Calculated properties

LDA run on monoclinic Nb₂TaSiGe₅ [#5], -2.4% (001) biaxial strain finished: density of electronic states g(E) within roughly 0.2 eV on either side of the Fermi level = 0.410 states/eV per atom
WC run on orthorhombic Rh₂GeAs [#26] finished: density of electronic states g(E) within roughly 0.2 eV on either side of the Fermi level = 0.197 states/eV per atom
r²SCAN run on tetragonal HfTiRhCu₃ [#99], keeping the HfTiRhAu₃ lattice finished: density of electronic states g(E) within roughly 0.2 eV on either side of the Fermi level = 0.483 states/eV per atom, spin polarization P close to the Fermi level = 10.15 %, maximum local spin moment = 0.473 Bohr magnetons
MS0 run on orthorhombic RhPd₃ [#65] finished: density of electronic states g(E) within roughly 0.2 eV on either side of the Fermi level = 1.556 states/eV per atom, average v_F = 2.930 10⁵ m/s
r²SCAN run on rhombohedral HfWTi₃C₅ [#160], at 4 gigapascals finished: density of electronic states g(E) within roughly 0.2 eV on either side of the Fermi level = 0.215 states/eV per atom
MS0 run on HfCuSi2 [P4/nmm] finished: density of electronic states g(E) within roughly 0.2 eV on either side of the Fermi level = 0.372 states/eV per atom
r2SCAN-L run on trigonal ScAlSi₂ [#164], keeping the LaAlSi₂ lattice (remark: doubtful) finished: density of electronic states g(E) within roughly 0.2 eV on either side of the Fermi level = 0.332 states/eV per atom
r²SCAN run on hexagonal Zr₄CrAlN₂ [#187] (remark: doubtful) finished: density of electronic states g(E) within roughly 0.2 eV on either side of the Fermi level = 0.993 states/eV per atom
r²SCAN run on trigonal Mg₃Pd₄Al₂ [#164], keeping the Mg₃Pd₄Hg₂ lattice (remark: doubtful) finished: density of electronic states g(E) within roughly 0.2 eV on either side of the Fermi level = 0.354 states/eV per atom
rMS-RPBEl run on orthorhombic Cr₅Ni [#65] (remark: doubtful) finished: density of electronic states g(E) within roughly 0.2 eV on either side of the Fermi level = 0.534 states/eV per atom, spin polarization P close to the Fermi level = 33.37 %, maximum local spin moment = 2.112 Bohr magnetons
HISS run on trigonal Ca₂YS₃ [#164] finished: density of electronic states g(E) within roughly 0.2 eV on either side of the Fermi level = 0.199 states/eV per atom, Hill shear modulus = 51.23 GPa, Hill-averaged Young's modulus = 125.0 GPa, elastic tensor component C11 = 139.8 GPa, elastic tensor component C12 = 36.29 GPa, elastic tensor component C13 = 46.76 GPa
PBEsol run on rhombohedral SrRhCl₆ [#166] finished: density of electronic states g(E) within roughly 0.2 eV on either side of the Fermi level = 0.772 states/eV per atom, spin polarization P close to the Fermi level = -73.74 %, elastic tensor component C11 = 7.25 GPa, elastic tensor component C12 = 4.98 GPa, elastic tensor component C13 = 18.93 GPa, elastic tensor component C33 = 70.48 GPa
SCAN run on tetragonal TaNbW₄Mo₂ [#115] finished: density of electronic states g(E) within roughly 0.2 eV on either side of the Fermi level = 0.404 states/eV per atom
rev-vdW-DF2 run on rhombohedral Ga₂B₂N₃As [#160] finished: density of electronic states g(E) within roughly 0.2 eV on either side of the Fermi level = 0.160 states/eV per atom
HSE06 run on rhombohedral RuPd₂Si₄ [#166], keeping the RuNi₂Si₄ lattice finished: density of electronic states g(E) within roughly 0.2 eV on either side of the Fermi level = 0.274 states/eV per atom
PBEsol run on trigonal ZrTa₅C₄ [#156] finished: density of electronic states g(E) within roughly 0.2 eV on either side of the Fermi level = 0.557 states/eV per atom